DFT results

ZnRbP(11-20) (space group P-6m2), 6.1 Å thick film by HISS+SOC => conduction band minimum below the vacuum level 2.13 eV
SrB4O7 (strontium tetraborate) (space group Pmn2_1), substitutional H on the O site (site 3 of 4), 1 of 28 replaced by HSE06 => ΔE_sub 7.24 eV
Heusler GaCo2Fe, substitutional Pb on the Ga site, 1 of 8 replaced by MACE-MPA-0 (machine-learned potential) => ΔE_sub 2.61 eV
CoPTe (space group Pca2_1) by PBEsol => lowest zone-center optical phonon frequency (negative if imaginary) 118.2 cm-1
NaSO2Br (space group P2_1/m) by r2SCAN (remark: doubtful: it relaxed to a cell whose proportions differ from the given one's by over 8%) => harmonic mean of the directional hole effective masses 2.355 m₀, GH 3.92 GPa, Young's modulus (Voigt–Reuss–Hill average) 10.72 GPa, VRH Poisson's ratio 0.366, polycrystalline P-wave velocity 2.666 km s⁻¹
Hg4Cd2STe5 (space group P3m1), neutral vacancy on the Te sublattice (site 3 of 5), 36-atom simulation cell by HSE06 => calculated largest Eg near the Fermi energy 0.447 eV, calculated energy separation between the highest filled and lowest empty states 0.447 eV
CaCu5-type Fe5Y, substitutional Lu on the Y site, 1 of 6 replaced by r2SCAN => lattice parameter along the a axis 5.119 Å, unit cell dimension c 3.931 Å, mean dopant–neighbour distance over the 18 closest atoms 3.115 Å, ΔV_atom/V_atom -0.516 %
Ni6ScP4 (space group P-6m2), neutral vacancy on the P sublattice (9-fold site), 33-atom simulation cell by mTASK => average DOS within approximately ±0.4 eV of the Fermi level 0.466 states/eV per atom
Al3Ga2InP6 (space group P3m1), neutral vacancy on the P sublattice (next to 3 Al and 1 Ga), 48-atom simulation cell by r2SCAN+rVV10 => calculated energy separation between the highest filled and lowest empty states 0.000 eV
GaAg2Ca4 (space group R-3m) by MACE-MPA-0 (machine-learned potential) => GH 15.97 GPa, Young's modulus (Voigt–Reuss–Hill average) 40.15 GPa, C11 50.58 GPa, C12 20.52 GPa, C13 15.51 GPa, C33 44.68 GPa
VZrHfS6 (space group R3), neutral vacancy on the Zr sublattice, 36-atom simulation cell by r2SCAN => average DOS within approximately ±0.4 eV of the Fermi level 0.158 states/eV per atom, total spin moment per cell 0.000 μB, largest atomic spin magnetic moment 0.000 μB
Au3Pt2Y3 (space group P31m), substitutional Zr on the Y site, 1 of 9 replaced by r2SCAN => average DOS within approximately ±0.4 eV of the Fermi level 0.544 states/eV per atom
MgCaBa3(010) (space group Cmcm), 12.1 Å thick film by MACE-MPA-0 (machine-learned potential) => surface energy γ 0.18 J/m²
GaZn2Rh (space group P6_3/mmc) by r2SCAN+D3(BJ) => heat of formation -0.36 eV per atom
Fe2RhRuP4 (space group Pm) by MACE-MPA-0 (machine-learned potential) => GH 96.09 GPa, Young's modulus (Voigt–Reuss–Hill average) 246.5 GPa, VRH Poisson's ratio 0.283, polycrystalline P-wave velocity 6.597 km s⁻¹, S-wave velocity of the polycrystalline material 3.631 km s⁻¹, θD from the mean sound velocity 518.9 K
InLa2Ge2 (space group P4/mbm) by HSE06 => heat of formation -0.87 eV per atom
Sn2Cu, (001) surface slab, ca. 12 Å thick, outermost tin exchanged for aluminum by HSE12 => calculated band gap 0.00 eV
Ca2Ge3O8(110) (space group C2/m), 5.1 Å thick film by HISS => calculated band gap 5.78 eV
AlInAsSb (space group P-4m2), neutral Sb-on-Al antisite defect, 32-atom supercell, elemental reference states by PET-OMat-S (machine-learned potential) => defect formation enthalpy ΔHf 1.45 eV
L10 AuCu (space group P4/mmm), Sn substituting for Au, 1 in 16 by PET-OMat-S (machine-learned potential) => ΔE_sub 0.25 eV
SnTeS4 (space group Pmn2_1), two-dimensional (2D) nanosheet, layer number N = 1 by rVV10 => harmonic mean of the directional hole effective masses 0.563 m₀
AlAg3, (11-20) surface slab, ca. 9 Å thick, outermost silver exchanged for gold by PBEsol => work function 4.81 eV
RbVOBr4 (space group C2), neutral Br interstitial, 28-atom cell by r2SCAN+D3(BJ) => greatest distance moved by any host atom 1.902 Å
HgCd4Se5(11-20) (space group R3m), 8.6 Å thick film by r2SCAN => conduction band minimum below the vacuum level 4.37 eV